Simulation summary

Crystal, Case, Method, Remark, Nuclear quadrupole coupling constant C_Q of ¹⁷O [MHz]
low-density amorphous structure of InGaZnO4 at 4.75 grams per cubic centimetre, "O atom (bonded to 1 Ga and 2 Zn at 1.81 to 1.93 Å), undefected host, quenched structure no. 8", r2SCAN with semicore states, such values missed their lab check; a learned potential made the glass, 5.25